Calculated properties

r2SCAN+rVV10 predicts that acetic acid adsorbed on GaAs(100)-(2×2), ending in As-S pairs (molecular adsorbate, areal density 0.78 nm⁻²) has a shortest hydrogen bond (O-H···S, from the adsorbate's H to the acceptor) of 2.28 Å, a largest change in C-O bond length on adsorption of -0.027 Å, a largest change in O-H bond length on adsorption of 0.017 Å and a largest change in C-C bond length on adsorption of -0.004 Å.

DFT-LDA predicts that HfO₂ (polar orthorhombic, Pca2_1) with Ca on 3.12% of cation sites and O-site vacancies of which 1.56% of O sites are compensating and 3.12% uncompensated (zero stress, one Hf₃₁CaO₆₁ special quasirandom structure (SQS)) (remark: not checked against measurements) has a mean static permittivity (at fixed strain) of 21.4, a mean optical permittivity of 5.53, a static permittivity along the long axis a (at fixed strain) of 19.2, a static permittivity along b (at fixed strain) of 22.9 and a static permittivity along the polar axis c (at fixed strain) of 22.2.

r2SCAN molecular dynamics gives one impact of a neutral 50 eV Ar atom on clean Cu(111) (impact at 30° to the surface normal on a slab at 0 K, incoming line at perpendicular distances of 0.44 and 1.77 Å from two uppermost Cu atoms, depth positive below the highest host atom and negative above) (remark: one trajectory, not a mean) a distance from the projectile to its nearest atom (at 23.6 fs) of 1.27 Å, a distance from the projectile to its nearest atom (at 32.6 fs) of 2.40 Å, a distance from the projectile to its nearest atom (at 48.4 fs) of 2.40 Å, a distance from the projectile to its nearest atom (at 64.5 fs) of 3.08 Å, a distance from the projectile to its nearest atom (at 72.5 fs) of 3.56 Å and a distance from the projectile to its nearest atom (at 88.5 fs) of 4.32 Å.

LAK on r2SCAN geometries gives an In atom (neighbours O at 2.07, 2.11, 2.12, 2.16 and 2.18 Å; nearest metal Zn at 3.00 Å; 5.28 Å from the defect) at an O vacancy holding one H (charge 0; as H on metal; the missing O was bonded to 2 Ga and 1 Zn; nearest metals Ga at 1.7 Å, Zn at 1.9 Å, Ga at 2.3 Å, Zn at 3.0 Å and In at 3.4 Å) in amorphous InGaZnO_x (In/Ga/Zn molar ratio 2/1/2) (remark: a learned potential made the glass; it may ionize in a larger cell; this form is never the stable one in HSE06) a net s spin on the atom (in its PAW sphere) of 0.007 electrons, a net p spin on the atom (in its PAW sphere) of 0.003 electrons and a net d spin on the atom (in its PAW sphere) of 0.001 electrons.

DFT (r2SCAN) gives an O atom (bonded to 3 In and 1 Ga; 2.75 Å from the defect) at an O vacancy (charge +2; the missing O was bonded to 2 In and 1 Ga; nearest metals Ga at 2.3 Å, In at 2.5 Å, Zn at 2.6 Å, In at 2.9 Å and Zn at 3.2 Å) in non-crystalline InGaZnO₄ formed by cooling at 3 kelvin per picosecond (remark: such values missed their lab check; a learned potential made the glass; includes a lasting rearrangement of the glass) a quadrupole coupling C_Q of ¹⁷O of 2.83 MHz and a field-gradient asymmetry η of 0.82.

HSE06 on r2SCAN geometries predicts that an O atom (bonded to 1 In and 3 Zn; 2.69 Å from the defect) at an O vacancy holding one H (charge -1; as H on metal; the missing O was bonded to 2 In and 1 Zn; nearest metals In at 1.7 Å, Zn at 1.8 Å, In at 2.6 Å, Zn at 2.8 Å and In at 3.0 Å) in amorphous In-Zn oxide (In:Zn = 1:5) (remark: such values missed their lab check; a learned potential made the glass; it may ionize in a larger cell; metals trap two of the electrons, and in HSE06 such forms are almost never as stable as charge +1) has a quadrupole coupling C_Q of ¹⁷O of -2.99 MHz.

r2SCAN+rVV10 gives tetragonal (P42/nmc) Hf0.5Zr0.5O2 with La on 6.25% of the cation sites and H on 3.12% of the anion sites (stress-free, one quasi-random Hf15Zr15La2O62H2 cell) a mean Bader charge of La of 2.14 e, a mean Bader charge of Hf of 2.73 e, a mean Bader charge of Zr of 2.68 e, a mean Bader charge of O of -1.36 e and a mean Bader charge of H of -0.60 e.

DD-RSH-CAM predicts that Cl substituting for C (Cl(C)) in B₄C (space group Cm) (at the 2a Wyckoff position with 4 B nearest neighbours, average distance 1.56 Å) has an emission width at 300 K (electron capture at charge +3) of 0.31 eV.